Relaxed structures from a DFT study of Cr on Ga's site at the Ga core of the Lomer edge dislocation in GaAs (F-43m)

They can include metastable forms and reference structures, such as a clean host or a free molecule. Learned potentials proposed many of the starting structures, and made any amorphous part.

The defect in the dipole's cell (As280CrGa279, net moment 3 μB), relaxed in r2SCAN:
560
Lattice="19.9079 -20.1493 -2.0116 19.9108 20.1493 1.9971 0 0 16.0337" pbc="T T T"
Ga 19.956 -18.001 -0.008
As 22.052 -16.564 -0.009
As 18.078 -16.511 -0.008
Ga 24.431 -12.277 -0.008
Ga 20.44 -12.248 -0.007
Ga 16.545 -12.142 -0.006
Ga 12.63 -11.979 -0.005
As 26.493 -10.854 -0.003
As 18.532 -10.754 -0.007
As 22.451 -10.809 -0.009
As 10.614 -10.675 -0.004
As 14.638 -10.679 -0.006
Ga 8.631 -6.679 -0.003
Ga 12.598 -6.678 -0.005
Ga 16.498 -6.567 -0.006
Ga 20.368 -6.476 -0.008
Ga 24.374 -6.461 -0.008
Ga 28.466 -6.37 -0.01
Ga 32.583 -6.371 -0.011
As 10.614 -5.367 -0.004
As 6.727 -5.227 -0.003
As 14.504 -5.228 -0.005
As 18.356 -5.04 -0.007
As 22.315 -5.023 -0.008
As 26.354 -4.969 -0.01
As 34.695 -4.971 -0.012
As 30.525 -4.848 -0.011
Ga 9.403 -1.245 -0.004
Ga 11.838 -1.247 -0.004
Ga 5.549 -0.832 -0.001
Ga 15.684 -0.834 -0.006
Ga 1.544 -0.741 0
Ga 19.69 -0.743 -0.007
Ga 23.726 -0.697 -0.009
Ga 37.327 -0.696 -0.014
Ga 27.818 -0.619 -0.01
Ga 33.235 -0.618 -0.012
As 19.559 -19.402 1.997
Ga 18.294 -15.095 1.997
Ga 22.263 -15.14 1.995
As 20.332 -13.673 1.996
As 24.352 -13.736 1.993
As 16.478 -13.519 1.998
Ga 18.531 -9.361 1.998
Ga 22.454 -9.365 1.996
Ga 26.492 -9.377 2.001
Ga 30.524 -9.391 1.995
Ga 10.614 -9.334 2
Ga 14.627 -9.334 1.999
As 8.604 -8.02 2.001
As 12.623 -8.019 1.999
As 16.578 -7.935 1.999
As 20.47 -7.899 1.997
As 24.457 -7.918 1.998
As 28.509 -7.866 1.996
Ga 10.616 -4.037 2.002
Ga 6.846 -3.867 2.001
Ga 14.389 -3.869 2
Ga 18.162 -3.629 1.998
Ga 22.128 -3.593 1.996
Ga 26.219 -3.515 1.995
Ga 34.832 -3.516 1.992
Ga 30.526 -3.356 1.993
As 8.793 -2.517 2.001
As 12.44 -2.522 2.002
As 5.12 -2.22 2.005
As 16.114 -2.221 2
As 20.047 -2.148 1.997
As 24.056 -2.115 1.996
As 36.995 -2.115 1.991
As 28.222 -2.02 1.994
As 32.83 -2.02 1.992
Ga 8.192 1.887 2
Ga 13.052 1.872 2.006
Ga 4.067 2.103 2.001
Ga 17.172 2.096 1.995
Ga 21.187 2.145 1.996
Ga 25.127 2.206 1.995
Ga 35.927 2.208 1.99
Ga 28.793 2.683 1.993
Ga 32.261 2.683 1.992
As 10.656 3.032 1.952
As 6.263 3.471 1.995
As 14.978 3.457 1.996
As 19.091 3.582 1.997
As 23.064 3.636 1.996
As 26.768 3.932 1.994
As 34.284 3.933 1.992
As 30.526 4.279 1.993
Ga 12.625 7.733 1.992
Ga 8.577 7.762 1.998
Ga 16.703 7.863 1.997
Ga 20.698 7.898 1.996
Ga 24.593 8.006 1.995
Ga 28.509 8.17 1.994
As 10.611 9.262 2.002
As 14.628 9.272 1.998
As 18.683 9.334 1.997
As 22.606 9.394 1.995
As 26.5 9.468 1.994
Ga 24.643 13.583 1.995
Ga 16.765 13.683 1.999
Ga 20.772 13.672 1.997
As 18.824 15.123 1.998
As 22.785 15.109 1.996
Ga 19.954 -18.001 4.001
As 22.049 -16.564 3.999
As 18.076 -16.511 4.001
Ga 24.436 -12.283 3.998
Ga 20.443 -12.25 4
Ga 16.546 -12.142 4.002
Ga 12.631 -11.979 4.003
As 26.514 -10.882 3.996
As 18.534 -10.756 4.002
As 22.456 -10.813 3.999
As 10.614 -10.676 4.004
As 14.639 -10.68 4.003
Ga 8.631 -6.679 4.006
Ga 12.598 -6.678 4.004
Ga 16.499 -6.567 4.003
Ga 20.368 -6.477 4.001
Ga 24.374 -6.462 4.002
Ga 28.467 -6.371 3.999
Ga 32.583 -6.373 3.998
As 10.614 -5.368 4.006
As 6.727 -5.227 4.005
As 14.504 -5.229 4.004
As 18.356 -5.04 4.002
As 22.315 -5.024 4.002
As 26.355 -4.97 3.999
As 34.695 -4.972 3.997
As 30.526 -4.849 3.998
Ga 9.403 -1.244 4.005
Ga 11.837 -1.248 4.007
Ga 5.552 -0.827 4.008
Ga 15.685 -0.833 4.007
Ga 1.545 -0.741 4.007
Ga 19.689 -0.742 4
Ga 23.725 -0.696 3.999
Ga 37.327 -0.696 3.995
Ga 27.818 -0.618 3.998
Ga 33.235 -0.617 3.996
As 7.751 0.519 4.011
As 13.495 0.509 4.012
As 3.683 0.697 4.006
As 17.553 0.693 4
As 21.583 0.746 4
As 25.621 0.818 4
As 35.433 0.82 3.994
As 29.283 1.345 3.997
As 31.771 1.346 3.996
Ga 10.622 4.623 3.952
Ga 6.413 4.913 4
Ga 14.825 4.906 3.995
Ga 18.88 5.007 4
Ga 22.848 5.052 4
Ga 26.678 5.305 3.998
Ga 34.374 5.306 3.996
Ga 30.526 5.578 3.997
As 8.586 6.221 3.985
As 12.649 6.216 3.992
As 16.789 6.409 4.001
As 20.81 6.475 4.001
As 24.663 6.629 3.999
As 28.515 6.836 3.998
As 32.536 6.837 3.996
Ga 14.639 10.759 4.005
Ga 18.684 10.78 4.002
Ga 22.609 10.787 4
Ga 26.513 10.814 3.999
As 16.677 12.221 4.003
As 20.668 12.247 4.001
As 24.561 12.214 3.999
As 12.63 12.281 4.005
Ga 22.981 16.521 4.001
Ga 19.014 16.555 4.002
As 21.096 18.002 4.001
As 19.558 -19.402 6.005
Ga 18.294 -15.095 6.005
Ga 22.262 -15.141 6.004
As 20.332 -13.673 6.005
As 24.351 -13.737 6.003
As 16.478 -13.519 6.007
Ga 18.532 -9.362 6.006
Ga 22.457 -9.367 6.003
Ga 26.503 -9.394 6.002
Ga 30.524 -9.4 6.001
Ga 10.615 -9.334 6.009
Ga 14.628 -9.335 6.007
As 8.604 -8.021 6.01
As 12.624 -8.02 6.008
As 16.579 -7.936 6.007
As 20.473 -7.902 6.005
As 24.465 -7.927 6.003
As 28.511 -7.871 6.001
Ga 10.614 -4.036 6.01
Ga 6.845 -3.866 6.009
Ga 14.388 -3.869 6.009
Ga 18.162 -3.629 6.007
Ga 22.126 -3.591 6.004
Ga 26.219 -3.514 6.002
Ga 34.833 -3.516 6
Ga 30.526 -3.355 6.001
As 8.792 -2.516 6.01
As 12.44 -2.522 6.011
As 5.121 -2.217 6.013
As 16.113 -2.221 6.01
As 20.045 -2.146 6.005
As 24.056 -2.115 6.004
As 36.995 -2.115 5.999
As 28.222 -2.019 6.002
As 32.83 -2.02 6
Ga 8.186 1.91 6.008
Ga 13.052 1.904 6.004
Ga 4.06 2.1 6.011
Ga 17.176 2.097 6.004
Ga 21.188 2.146 6.004
Ga 25.127 2.206 6.004
Ga 35.926 2.208 5.998
Ga 28.793 2.683 6.002
Ga 32.26 2.683 6.001
As 10.617 3.107 5.992
As 6.245 3.471 6.007
As 14.989 3.467 6.004
As 19.094 3.583 6.005
As 23.066 3.636 6.005
As 26.769 3.932 6.002
As 34.283 3.933 6
As 30.526 4.279 6.001
Ga 8.605 7.716 6.002
Ga 12.628 7.717 6.003
Ga 16.706 7.863 6.005
Ga 20.699 7.898 6.005
Ga 24.594 8.006 6.003
Ga 28.51 8.17 6.002
As 10.616 9.247 6.006
As 14.627 9.264 6.006
As 18.685 9.334 6.006
As 22.607 9.394 6.004
As 26.501 9.468 6.003
Ga 24.643 13.583 6.003
Ga 16.765 13.682 6.008
Ga 20.772 13.671 6.006
As 18.824 15.123 6.006
As 22.785 15.109 6.006
Ga 19.954 -18.001 8.01
As 22.048 -16.564 8.009
As 18.076 -16.511 8.009
Ga 24.436 -12.283 8.009
Ga 20.443 -12.25 8.009
Ga 16.547 -12.143 8.011
Ga 12.631 -11.979 8.012
As 26.514 -10.882 8.009
As 18.534 -10.756 8.01
As 22.456 -10.813 8.008
As 10.614 -10.676 8.013
As 14.639 -10.68 8.011
Ga 8.63 -6.68 8.014
Ga 12.598 -6.679 8.012
Ga 16.499 -6.568 8.011
Ga 20.369 -6.478 8.008
Ga 24.374 -6.462 8.003
Ga 28.467 -6.371 8.004
Ga 32.583 -6.373 8.003
As 10.613 -5.369 8.013
As 6.726 -5.227 8.014
As 14.504 -5.23 8.012
As 18.356 -5.042 8.01
As 22.315 -5.023 8.006
As 26.355 -4.97 8.005
As 34.695 -4.972 8.004
As 30.525 -4.849 8.004
Ga 9.4 -1.241 8.013
Ga 11.834 -1.244 8.013
Ga 5.555 -0.822 8.016
Ga 15.677 -0.825 8.011
Ga 1.545 -0.741 8.016
Ga 19.688 -0.742 8.009
Ga 23.725 -0.696 8.008
Ga 37.327 -0.695 8.003
Ga 27.818 -0.618 8.006
Ga 33.235 -0.617 8.004
As 7.755 0.53 8.015
As 13.479 0.526 8.012
As 3.682 0.697 8.017
As 17.551 0.695 8.009
As 21.582 0.746 8.008
As 25.621 0.818 8.008
As 35.433 0.82 8.003
As 29.283 1.345 8.006
As 31.771 1.346 8.005
Ga 10.616 4.638 8.013
Ga 6.407 4.909 8.015
Ga 14.827 4.906 8.011
Ga 18.881 5.006 8.01
Ga 22.848 5.052 8.009
Ga 26.678 5.305 8.007
Ga 34.374 5.306 8.004
Ga 30.526 5.578 8.006
As 8.583 6.216 8.013
As 12.65 6.215 8.012
As 16.791 6.41 8.011
As 20.81 6.475 8.009
As 24.663 6.629 8.007
As 28.515 6.836 8.006
As 32.536 6.837 8.005
Ga 14.639 10.755 8.011
Ga 18.685 10.78 8.011
Ga 22.609 10.787 8.008
Ga 26.513 10.813 8.007
As 16.676 12.22 8.011
As 20.668 12.247 8.009
As 24.562 12.214 8.007
As 12.63 12.277 8.012
Ga 22.981 16.522 8.01
Ga 19.014 16.555 8.01
As 21.096 18.003 8.009
As 19.558 -19.402 10.014
Ga 18.294 -15.095 10.014
Ga 22.263 -15.139 10.014
As 20.332 -13.673 10.013
As 24.352 -13.736 10.014
As 16.478 -13.519 10.015
Ga 18.531 -9.362 10.014
Ga 22.454 -9.365 10.011
Ga 26.492 -9.377 10.003
Ga 30.523 -9.39 10.007
Ga 10.614 -9.334 10.017
Ga 14.627 -9.335 10.015
As 8.604 -8.021 10.018
As 12.623 -8.02 10.016
As 16.578 -7.936 10.015
As 20.47 -7.9 10.013
As 24.457 -7.918 10.007
As 28.509 -7.865 10.007
Ga 10.614 -4.036 10.016
Ga 6.845 -3.866 10.018
Ga 14.388 -3.869 10.016
Ga 18.162 -3.629 10.012
Ga 22.128 -3.593 10.011
Ga 26.219 -3.515 10.009
Ga 34.832 -3.516 10.008
Ga 30.526 -3.356 10.009
As 8.791 -2.515 10.017
As 12.44 -2.521 10.015
As 5.12 -2.217 10.018
As 16.113 -2.221 10.011
As 20.046 -2.147 10.013
As 24.056 -2.115 10.011
As 36.994 -2.115 10.007
As 28.222 -2.02 10.01
As 32.83 -2.02 10.008
Ga 8.186 1.91 10.022
Ga 13.052 1.904 10.02
Ga 4.059 2.1 10.022
Ga 17.176 2.097 10.015
Ga 21.188 2.146 10.013
Ga 25.127 2.206 10.013
Ga 35.926 2.208 10.007
Ga 28.793 2.682 10.01
Ga 32.26 2.683 10.009
As 10.617 3.108 10.035
As 6.246 3.47 10.023
As 14.989 3.466 10.018
As 19.094 3.583 10.014
As 23.066 3.636 10.013
As 26.769 3.932 10.011
As 34.283 3.933 10.009
As 30.526 4.279 10.01
Ga 8.605 7.716 10.025
Ga 12.629 7.718 10.02
Ga 16.706 7.863 10.016
Ga 20.699 7.897 10.014
Ga 24.594 8.005 10.012
Ga 28.509 8.169 10.011
As 10.616 9.247 10.019
As 14.627 9.265 10.017
As 18.685 9.334 10.015
As 22.607 9.393 10.012
As 26.501 9.468 10.012
Ga 24.643 13.583 10.012
Ga 16.765 13.682 10.015
Ga 20.772 13.671 10.014
As 18.824 15.123 10.014
As 22.785 15.109 10.013
Ga 19.956 -18.001 12.018
As 22.052 -16.564 12.018
As 18.077 -16.511 12.018
Ga 24.431 -12.277 12.015
Ga 20.44 -12.249 12.017
Ga 16.545 -12.142 12.019
Ga 12.63 -11.979 12.02
As 26.493 -10.853 12.006
As 18.531 -10.755 12.019
As 22.451 -10.809 12.016
As 10.614 -10.676 12.021
As 14.638 -10.68 12.02
Ga 8.631 -6.679 12.021
Ga 12.598 -6.678 12.019
Ga 16.498 -6.567 12.019
Ga 20.367 -6.476 12.016
Ga 24.374 -6.461 12.013
Ga 28.466 -6.37 12.013
Ga 32.583 -6.371 12.012
As 10.614 -5.368 12.02
As 6.726 -5.227 12.022
As 14.504 -5.229 12.02
As 18.355 -5.04 12.017
As 22.314 -5.023 12.016
As 26.354 -4.969 12.014
As 34.695 -4.971 12.012
As 30.525 -4.848 12.013
Ga 9.403 -1.243 12.022
Ga 11.836 -1.247 12.02
Ga 5.552 -0.826 12.023
Ga 15.684 -0.832 12.015
Ga 1.544 -0.741 12.026
Ga 19.689 -0.742 12.018
Ga 23.725 -0.697 12.016
Ga 37.327 -0.696 12.012
Ga 27.818 -0.619 12.015
Ga 33.235 -0.618 12.013
As 7.751 0.52 12.019
As 13.493 0.51 12.013
As 3.683 0.698 12.027
As 17.553 0.693 12.018
As 21.583 0.745 12.017
As 25.621 0.818 12.017
As 35.432 0.82 12.011
As 29.283 1.345 12.014
As 31.77 1.346 12.013
Ga 6.413 4.913 12.029
Ga 14.825 4.906 12.026
Ga 18.88 5.007 12.019
Ga 22.848 5.052 12.017
Ga 26.678 5.305 12.015
Ga 34.374 5.306 12.013
Ga 30.526 5.578 12.014
As 8.587 6.221 12.042
As 12.65 6.217 12.031
As 16.79 6.409 12.021
As 20.81 6.474 12.018
As 24.662 6.629 12.016
As 28.515 6.836 12.015
As 32.536 6.837 12.013
Ga 14.639 10.76 12.018
Ga 18.684 10.78 12.019
Ga 22.609 10.787 12.017
Ga 26.512 10.813 12.016
As 16.677 12.222 12.019
As 20.668 12.247 12.018
As 24.561 12.214 12.016
As 12.63 12.282 12.019
Ga 22.981 16.522 12.017
Ga 19.014 16.555 12.019
As 21.096 18.003 12.018
Ga 10.623 4.625 12.075
As 19.558 -19.402 14.022
Ga 18.295 -15.095 14.022
Ga 22.264 -15.138 14.021
As 20.332 -13.672 14.022
As 24.352 -13.731 14.02
As 16.478 -13.519 14.023
Ga 18.53 -9.361 14.023
Ga 22.453 -9.364 14.02
Ga 26.492 -9.376 14.019
Ga 30.523 -9.388 14.018
Ga 10.614 -9.333 14.025
Ga 14.627 -9.334 14.023
As 8.604 -8.02 14.026
As 12.623 -8.019 14.024
As 16.578 -7.935 14.024
As 20.469 -7.899 14.021
As 24.457 -7.917 14.019
As 28.508 -7.864 14.018
Ga 10.615 -4.037 14.024
Ga 6.846 -3.867 14.026
Ga 14.389 -3.869 14.024
Ga 18.162 -3.629 14.021
Ga 22.128 -3.593 14.021
Ga 26.219 -3.515 14.019
Ga 34.832 -3.516 14.017
Ga 30.526 -3.356 14.018
As 8.793 -2.518 14.025
As 12.44 -2.522 14.025
As 5.119 -2.219 14.027
As 16.114 -2.221 14.021
As 20.047 -2.148 14.022
As 24.056 -2.115 14.02
As 36.994 -2.115 14.016
As 28.222 -2.02 14.019
As 32.829 -2.02 14.017
Ga 8.19 1.888 14.032
Ga 13.053 1.875 14.02
Ga 4.066 2.103 14.032
Ga 17.172 2.096 14.024
Ga 21.187 2.145 14.022
Ga 25.127 2.205 14.021
Ga 35.927 2.208 14.015
Ga 28.792 2.682 14.019
Ga 32.26 2.683 14.018
As 6.261 3.472 14.035
As 14.98 3.457 14.026
As 19.091 3.582 14.023
As 23.064 3.636 14.022
As 26.768 3.932 14.019
As 34.284 3.933 14.017
As 30.526 4.278 14.018
Ga 12.625 7.735 14.029
Ga 8.575 7.764 14.028
Ga 16.702 7.863 14.024
Ga 20.697 7.898 14.022
Ga 24.593 8.006 14.02
Ga 28.509 8.17 14.019
As 10.611 9.262 14.022
As 14.629 9.273 14.024
As 18.683 9.334 14.024
As 22.606 9.393 14.021
As 26.5 9.468 14.02
Ga 24.643 13.583 14.02
Ga 16.765 13.683 14.023
Ga 20.772 13.672 14.022
As 18.824 15.123 14.022
As 22.785 15.109 14.021
As 10.659 3.039 14.078
As 7.744 0.512 16.033
As 13.498 0.508 16.029
As 3.682 0.696 16.033
As 17.553 0.691 16.026
As 21.584 0.745 16.025
As 25.621 0.818 16.025
As 35.433 0.82 16.02
As 29.283 1.345 16.023
As 31.771 1.346 16.022
Cr 10.572 4.652 16.035
Ga 6.426 4.934 16.032
Ga 14.798 4.904 16.027
Ga 18.872 5.005 16.027
Ga 22.844 5.052 16.026
Ga 26.676 5.305 16.023
Ga 34.374 5.306 16.021
Ga 30.525 5.578 16.022
As 12.614 6.224 16.026
As 8.588 6.292 16.029
As 16.775 6.406 16.027
As 20.804 6.474 16.026
As 24.66 6.628 16.024
As 28.514 6.835 16.023
As 32.536 6.837 16.022
Ga 14.64 10.763 16.028
Ga 18.685 10.781 16.027
Ga 22.609 10.788 16.025
Ga 26.513 10.814 16.024
As 16.678 12.223 16.028
As 20.668 12.248 16.026
As 24.562 12.215 16.024
As 12.63 12.283 16.029
Ga 22.981 16.521 16.025
Ga 19.014 16.555 16.027
As 21.096 18.002 16.026
